Simulation summary

formula  symmetry  method  wavenumber of the lowest-lying optical phonon at the Brillouin zone centre (negative if imaginary) [cm^-1]
hafnium tantalum carbide (HfTaC2)  P4/mmm  rev-vdW-DF2  159.2